Computed values

Calculations on BaAlGa (P-6m2) with DFT (r2SCAN) yield a resistivity times mean free path, ρλ (mean over directions) of 26.61 10⁻¹⁶ Ω m², a resistivity times mean free path, ρλ (in the basal plane) of 20.13 10⁻¹⁶ Ω m², a resistivity times mean free path, ρλ (along c) of 74.80 10⁻¹⁶ Ω m², a Poisson's ratio (Hill average) of 0.215, a longitudinal speed of sound in a polycrystal of 4.238 km/s and a transverse speed of sound in a polycrystal of 2.555 km/s.
Calculations on PdPtGe (I-4m2) with DFT-PBEsol yield a resistivity times mean free path, ρλ (mean over directions) of 11.32 10⁻¹⁶ Ω m², a resistivity times mean free path, ρλ (in the basal plane) of 17.60 10⁻¹⁶ Ω m², a resistivity times mean free path, ρλ (along c) of 6.605 10⁻¹⁶ Ω m², a Poisson's ratio (Hill average) of 0.386, a longitudinal speed of sound in a polycrystal of 4.356 km/s and a transverse speed of sound in a polycrystal of 1.875 km/s.
With DFT-PBEsol, we obtain for TaNbN (P3m1) a resistivity times mean free path, ρλ (mean over directions) of 10.27 10⁻¹⁶ Ω m², a resistivity times mean free path, ρλ (in the basal plane) of 10.68 10⁻¹⁶ Ω m², a resistivity times mean free path, ρλ (along c) of 9.531 10⁻¹⁶ Ω m², a Poisson's ratio (Hill average) of 0.290, a longitudinal speed of sound in a polycrystal of 6.099 km/s and a transverse speed of sound in a polycrystal of 3.314 km/s.
With DFT-PBEsol, we obtain for TiHfCO (P4/mmm) a resistivity times mean free path, ρλ (mean over directions) of 8.145 10⁻¹⁶ Ω m², a resistivity times mean free path, ρλ (in the basal plane) of 7.566 10⁻¹⁶ Ω m², a resistivity times mean free path, ρλ (along c) of 9.617 10⁻¹⁶ Ω m², a Poisson's ratio (Hill average) of 0.246, a longitudinal speed of sound in a polycrystal of 6.864 km/s and a transverse speed of sound in a polycrystal of 3.985 km/s.
Calculations on RuCuNb<sub>2</sub> (P4/mmm) with DFT (r2SCAN) yield a resistivity times mean free path, ρλ (mean over directions) of 11.10 10⁻¹⁶ Ω m², a resistivity times mean free path, ρλ (in the basal plane) of 8.680 10⁻¹⁶ Ω m², a resistivity times mean free path, ρλ (along c) of 25.04 10⁻¹⁶ Ω m², a Poisson's ratio (Hill average) of 0.391, a longitudinal speed of sound in a polycrystal of 5.351 km/s and a transverse speed of sound in a polycrystal of 2.264 km/s.
With DFT (r2SCAN), we obtain for WIr<sub>2</sub>Ag (P4/mmm) a resistivity times mean free path, ρλ (mean over directions) of 6.536 10⁻¹⁶ Ω m², a resistivity times mean free path, ρλ (in the basal plane) of 5.640 10⁻¹⁶ Ω m², a resistivity times mean free path, ρλ (along c) of 9.577 10⁻¹⁶ Ω m², a Poisson's ratio (Hill average) of 0.312, a longitudinal speed of sound in a polycrystal of 4.466 km/s and a transverse speed of sound in a polycrystal of 2.335 km/s.
In experiments on Au (Fm-3m), the transverse speed of sound is 1.2 km/s (approximate). In experiments on Au (phase not stated), the Poisson's ratio is 0.42 (298 K, 99.8% purity) and the longitudinal speed of sound is 3.24 km/s (bulk (plate) velocity). With DFT-PBEsol, we obtain for dhcp Au a resistivity times mean free path, ρλ (mean over directions) of 8.541 10⁻¹⁶ Ω m², a resistivity times mean free path, ρλ (in the basal plane) of 8.305 10⁻¹⁶ Ω m², a resistivity times mean free path, ρλ (along c) of 9.058 10⁻¹⁶ Ω m², a Poisson's ratio (Hill average) of 0.427, a longitudinal speed of sound in a polycrystal of 3.305 km/s and a transverse speed of sound in a polycrystal of 1.176 km/s.
Calculations on TaNbMo<sub>2</sub> (P4/mmm) with DFT-PBEsol yield a resistivity times mean free path, ρλ (mean over directions) of 6.618 10⁻¹⁶ Ω m², a resistivity times mean free path, ρλ (in the basal plane) of 6.584 10⁻¹⁶ Ω m², a resistivity times mean free path, ρλ (along c) of 6.689 10⁻¹⁶ Ω m², a Poisson's ratio (Hill average) of 0.334, a longitudinal speed of sound in a polycrystal of 5.514 km/s and a transverse speed of sound in a polycrystal of 2.754 km/s.
Calculations on ZrHfC (R3m) with DFT-PBEsol yield a resistivity times mean free path, ρλ (mean over directions) of 14.52 10⁻¹⁶ Ω m², a resistivity times mean free path, ρλ (in the basal plane) of 12.83 10⁻¹⁶ Ω m², a resistivity times mean free path, ρλ (along c) of 19.73 10⁻¹⁶ Ω m², a Poisson's ratio (Hill average) of 0.266, a longitudinal speed of sound in a polycrystal of 4.992 km/s and a transverse speed of sound in a polycrystal of 2.817 km/s.
With DFT-PBEsol, we obtain for TiNbN<sub>2</sub> (P-6m2) a resistivity times mean free path, ρλ (mean over directions) of 12.22 10⁻¹⁶ Ω m², a resistivity times mean free path, ρλ (in the basal plane) of 10.03 10⁻¹⁶ Ω m², a resistivity times mean free path, ρλ (along c) of 21.77 10⁻¹⁶ Ω m², a Poisson's ratio (Hill average) of 0.243, a longitudinal speed of sound in a polycrystal of 8.942 km/s and a transverse speed of sound in a polycrystal of 5.210 km/s.
With DFT-PBEsol, we obtain for TaNbGe (P3m1) a resistivity times mean free path, ρλ (mean over directions) of 13.58 10⁻¹⁶ Ω m², a resistivity times mean free path, ρλ (in the basal plane) of 13.23 10⁻¹⁶ Ω m², a resistivity times mean free path, ρλ (along c) of 14.35 10⁻¹⁶ Ω m², a Poisson's ratio (Hill average) of 0.395, a longitudinal speed of sound in a polycrystal of 4.507 km/s and a transverse speed of sound in a polycrystal of 1.881 km/s.
With DFT-PBEsol, we obtain for PtAgCu<sub>2</sub> (I-4m2) a resistivity times mean free path, ρλ (mean over directions) of 9.418 10⁻¹⁶ Ω m², a resistivity times mean free path, ρλ (in the basal plane) of 9.542 10⁻¹⁶ Ω m², a resistivity times mean free path, ρλ (along c) of 9.181 10⁻¹⁶ Ω m² and a Poisson's ratio (Hill average) of 0.402.